We ran r2SCAN on an In atom (bonded to 5 O at 2.10 to 2.20 Å) in amorphous oxide with a metal composition of In:Ga:Zn = 1:2:1 (pristine, quenched model 1) (remark: such values missed their lab check, which had only other elements; a learned potential made the glass) and found that its ¹¹⁵In nuclear quadrupole coupling constant (C_Q) is 234 MHz and its EFG asymmetry parameter η is 0.67.
We ran r2SCAN on wurtzite GaN with Gd on 25% of the cation sites (stress-free, one quasi-random Ga36Gd12N48 cell, uniform polarization reversal through the layered hexagonal structure) (remark: not checked against measurements) and found that its energy barrier to polarisation reversal, ΔEb is 340.4 meV per formula unit and its relative energy of the reversed state (initial state = 0, dopants not redistributed) is 10.2 meV per formula unit.
We ran r2SCAN on N on O's site in amorphous In-Ga oxide (In:Ga = 3:1) (at an O site originally bonded to Ga at 1.97 Å, In at 2.12 Å, In at 2.19 Å, In at 2.32 Å) (remark: a learned potential made the glass; not checked against measurements, and a related check on crystals missed; one site in one model) and found that its charge-state transition level (+/-) referenced to the VBM is 1.26 eV.
When the gas-phase reaction Rh(acac)3 + H2 → RhH(acac)2 + Hacac (acac: acetylacetonato) is calculated with PBE0-D3(BJ), the transition-state imaginary wavenumber (magnitude) is 358 cm-1, the transition-state H-H bond length (bond being broken) is 0.760 Å, the Rh-O distance of the breaking bond at the TS is 2.796 Å, the RTS(O-H) for bond formation is 1.906 Å and the RTS(Rh-H) for bond formation is 2.228 Å.
We ran rev-vdW-DF2 on CH2CNC* dissociation into CH2C* and CN* on Ru(0001) (remark: not checked against measurements) and found that its ΔE of reaction with adsorbates at infinite separation is -0.73 eV.
We ran PBEsol at r2SCAN's lattice on the Si_Ga–N_O center in InGaZnO4 (P2/m) (Ga and Zn ordered in rows, charge +2, C1 symmetry, local vibrational mode: the highest of 3, shared by the defect's N and Si) (remark: its lab check passed, but had no case like this) and found that its harmonic frequency is 892 cm-1.
We ran rev-vdW-DF2 on the reaction Co(Cp)* → Co(cyclo[CCHCHCHCH])* + H* on Si-terminated CoSi2(111) (remark: this method missed its lab check) and found that its transition-state energy relative to the adsorbed reactant is 1.92 eV.
When trifluoroacetylacetone (enol) adsorbed on bare Mo(110) (non-dissociative adsorption, θ = 0.89 nm⁻²) is calculated with r2SCAN+rVV10, the net charge of the adsorbed species by Bader partitioning is -1.52 e and the adsorbate-induced work function change is -0.63 eV.
When surface decomposition of CH3C(CH2)CH2* to CH3C(CH)CH2* + H* on the Al termination of Al3Ta(110) is calculated with harmonic transition-state theory on r2SCAN+rVV10//rev-vdW-DF2 (remark: the same calculation in rev-vdW-DF2 missed its lab check on barriers; a lower minimum than the products' lies just after the saddle), the log10 of the site-normalized backward rate constant in s⁻¹ at unit coverages, 300 °C is 11.8.
When the reaction HfCp(NMe2)3 → Hf(C5H5)(NMe2)2* + NMe2* (HfCp(NMe2)3 = (cyclopentadienyl)tris(dimethylamido)hafnium) at a full inhibitor layer of 1,3-dimethylimidazol-2-ylidene (bound by IMe → C5H7N2* + ½ H2; 3.4 per nm²) on clean Cu(111) (1.48 nm² supercell) is calculated with optB88-vdW//r2SCAN+rVV10 (remark: not checked against measurements; a surface atom is drawn up, over an unknown barrier; from a constrained structure, not a true saddle), the transition-state energy relative to the separated reactants is 2.13 eV, the activation energy from the adsorbed state is 3.15 eV and the increase in TS energy caused by the inhibitor, relative to the uninhibited surface, each at its best site is 2.52 eV.
When benzene adsorbed on amorphous Al2O3 with 7.2 OH per nm² (non-dissociative adsorption, θ = 0.90 nm⁻²) is calculated with ωB97M-V//r2SCAN+rVV10 (remark: not checked against measurements; one small patch, and a learned potential made the glass; the surface is metastable, as it has a lower form), the adsorption energy, defined as E(adsorbate/surface) − E(surface) − E(free adsorbate) is -0.71 eV.
We ran r2SCAN+rVV10 on rev-vdW-DF2 geometries on one Al atom on free-standing monolayer 1H-TaS2 with one S vacancy in the upper face (remark: this method missed its lab check; noisy, as this method makes the sheet falsely magnetic) and found that its maximum binding energy over all sites, relative to the free atom (positive = bound) is 3.47 eV, its energy of the transition state for crossing the sheet, with the free atom as zero is -0.46 eV, its energy change from an adatom on the pristine sheet to the most stable site is -0.07 eV and its energy difference between the penetration transition state and an adatom on the pristine sheet, positive if the transition state is higher is 2.94 eV.
We ran ωB97M-V//ωB97X-D3(BJ) on the loss of F⁻ from SbFCl on gas-phase electron attachment to leave neutral SbCl (remark: not checked against measurements) and found that its 0 K thermochemical threshold energy is 1.02 eV.
We ran ωB97M-V/SMD//B3LYP-D4 on the first transition state in the aqueous cleavage of the Si-O bond of Si(CH3)(OH)2-OSiH3 (a cluster model of a low-k organosilicate) by HF with H3PO4 (3 further explicit waters, etchant at 1 mol/L, its parts already together, associative path; at this point: Si-F forms and H transfer) and found that its Si-O Wiberg bond order (bond to the leaving group) is 0.64, its IAO net charge q(Si) of the central atom is 1.81 e, its intrinsic atomic orbital (IAO) charge of the departing oxygen is -1.03 e and its Wiberg bond order of the Si–F bond being formed is 0.22.
We ran PBEsol on the band of the bend of SiH bonded to Ge and two Si (2 modes per cell) at the reacting site after the step Cl* + H* → HCl(g) (at two bonded surface atoms (Ge-Cl and Ge-H)) on otherwise H-covered Si(110) (1.3 nm² cell) (remark: not checked against measurements; the product may have lower forms; rough, from few k-points) and found that its IR intensity per cell summed over both in-plane directions is 450 km/mol.
When the V_Si–O_C center in 3C-SiC (F-43m) (3C host, spin-1 defect in charge state 0, symmetry close to C_3v) is calculated with r2SCAN on HSE06 geometries, the sum of C atomic spin populations is 1.93 electrons, the sum of O atomic spin populations is 0.00 electrons and the sum of Si atomic spin populations is 0.07 electrons.
We ran r2SCAN+rVV10 on a free-standing (001) film of 6 cation layers cut from monoclinic (P21/c) ZrO2 (at +3% biaxial strain, bare) (remark: not checked against measurements) and found that its mean bond distance from surface O to its 2 nearest-neighbor cations is 2.06 Å, its average Bader charge on surface O atoms bonded to 2 cations is -1.28 e, its mean bond distance from surface O to its 3 nearest-neighbor cations is 2.11 Å and its average Bader charge on surface O atoms bonded to 3 cations is -1.33 e.
We ran ωB97M-V/C-PCM//B3LYP-D4 on the aqueous cleavage of the Si-H bond of Si(AsH2)(SiH3)(OH)-H (a cluster model of silicon with arsenic) by water (associative reaction in pure water with 3 more waters included explicitly) (remark: this method missed its lab check) and found that its activation free energy at 25 °C (largest rise from the reactants or any earlier minimum) is 107.4 kJ/mol and its lg(k/s⁻¹) per bond from Eyring theory in pure H2O at 25 °C is -6.0.
When a Si DB backed by three N atoms near the interface of Si3N4 with the polar faces of GaN (5.1 Å into the amorphous Si3N4 from interface 2, the N face, (000-1), of GaN against Si3N4, total charge 0, reaction: Si• + HF → Si-F + H) is calculated with LC-ωPBE (remark: one path at one site in one model; the start was held apart, and is no minimum; a higher saddle may be missing; more than one step, with one saddle converged; the path dips below its start; not checked against measurements), the activation energy of the forward reaction is 0.43 eV.
When a surface O atom (bonded to N of the adsorbate; 2.2 Å above the adsorbate-free surface's top heavy atom) beside reacted NF3 (split into NO (with O from the slab, with no bond to the surface) and 3 × F (on Hf)) on bare monoclinic-phase HfO2 (-111) substrate (surface concentration Γ = 0.76 nm⁻²) is calculated with PBEsol ΔSCF on r2SCAN+rVV10 geometries (remark: its lab check passed, but had no case like this; other products may be lower; less sure, as electrons probably drifted into a level that the hole pulls down), the O 1s core-electron binding energy (CEBE) from the adsorbate-free substrate's vacuum level on a scale anchored to one measured line is 541.34 eV and the O 1s BE shift from the substrate signal is 5.68 eV.
When an In atom (neighbours O at 2.08, 2.17, 2.23 and 2.24 Å; H at 1.87 Å; nearest metal Zn at 3.32 Å; 1.87 Å from the defect) at an O vacancy holding one H (charge +1; as H on metal; the missing O was bonded to 2 In and 1 Ga; nearest metals In at 2.1 Å, In at 2.4 Å, Zn at 2.6 Å, Ga at 2.7 Å and Zn at 3.1 Å) in amorphous oxide with a metal composition of In:Ga:Zn = 2:1:1 is calculated with HSE06 on r2SCAN geometries (remark: such values missed their lab check, which had only other elements; a learned potential made the glass), the ¹¹⁵In nuclear quadrupole coupling constant (C_Q) is 381 MHz and the EFG asymmetry parameter η is 0.75.
When hafnium-doped wurtzite AlN (6.25% of the cation sites) with 2.08% compensating cation vacancies ((0001) film, +1% biaxial strain, one Al44Hf3N48 SQS, single-domain) is calculated with PBEsol (remark: the same calculation in r2SCAN+rVV10 missed its lab check), the d33,f (clamped film, out-of-plane) is 7.72 pm/V.
When the aqueous equilibrium [TeF6(OH)]⁻ ⇌ [TeOF6]²⁻ + H⁺ is calculated with PBE0-D3(BJ)/SMD//B3LYP-D4 with no outer waters and a literature proton hydration energy (remark: the same calculation in ωB97M-V/SMD missed its lab check; the method's mean absolute error on like measurements is 4.1 log units), the −log Ka at 25 °C is 4.2.
We ran LDA on r2SCAN+rVV10 geometries on a free-standing (111) slab of monoclinic (P21/c) Hf0.5Zr0.5O2 with 5 cation layers (cations ordered in alternating Hf and Zr planes, 1 HF per surface, in-plane cell area 49 Å²) (remark: not checked against measurements; sensitive to the arrangement of H) and found that its absolute vacuum-level difference between the two surfaces is 0.02 eV.